r2SCAN+rVV10 run on P63/mmc MoTe2(0001) on Fm-3m ZrO2(111) finished: ideal work of separation (W_sep) = 0.50 J/m^2, smallest cross-interface atomic separation = 3.43 Å, interface dipole (ID) = -0.49 eV
r2SCAN+rVV10 run on antimony(0001)/scandium trialuminide (111) interface finished: ideal work of separation (W_sep) = 0.89 J/m^2, smallest cross-interface atomic separation = 2.78 Å, contact potential difference = -0.02 eV
r2SCAN+rVV10 run on V(110) on Ta2O5(100) (B-type pentoxide structure) (remark: this method failed a lab check: a work of adhesion's change between two substrates) finished: separation work = 2.89 J/m^2, min(W_sep, 2γ_metal) = 2.89 J/m^2, equilibrium contact angle = 91 deg
r2SCAN+rVV10 run on trigonal silicon nitride (10-10)/lead telluride (110) interface finished: ideal work of separation (W_sep) = 1.21 J/m^2, smallest cross-interface atomic separation = 2.24 Å, interface dipole (ID) = 0.10 eV
r2SCAN+rVV10 run on lead sesquioxide (100)/cobalt aluminate (110) interface finished: ideal work of separation (W_sep) = 1.29 J/m^2, smallest cross-interface atomic separation = 1.79 Å, interface dipole (ID) = -1.03 eV
r2SCAN+rVV10 run on lanthanum scandate (001) (orthorhombic perovskite type)–cadmium(0001) interface (remark: this method failed a lab check: a work of adhesion's change between two substrates) finished: separation work = 0.66 J/m^2, min(W_sep, 2γ_metal) = 0.66 J/m^2, equilibrium contact angle = 64 deg
r2SCAN+rVV10 run on TaRu(101)/silicon carbide (110) [F-43m] interface (remark: this method failed a lab check: work of separation) finished: ideal work of separation (W_sep) = 5.15 J/m^2
r2SCAN+rVV10 run on P63/mmc Ti3Al(0001) on R-3c TeO3(0001) (remark: this method failed a lab check: work of separation) finished: ideal work of separation (W_sep) = 8.59 J/m^2